[hybrid DFT (HSE06)] ordered ZnS0.25Se0.5Te0.25 (Pmm2), under +1.2% shear between [100] and [010] (remark: without LO-TO splitting): highest zone-center phonon = 288 cm-1
[vdW-DF3-opt2] AlPbTe3 (P-31m) (remark: without LO-TO splitting): highest zone-center phonon = 243 cm-1
[PET-MAD-S 1.6 (machine-learned potential)] SrAg2PbS4 (I-42m), +1.5% strain along the [100] axis, no transverse cell relaxation (remark: without LO-TO splitting): highest zone-center phonon = 300 cm-1
[DFT (r2SCAN)] KSc2NbO6 (C2/m) (remark: without LO-TO splitting): highest zone-center phonon = 803 cm-1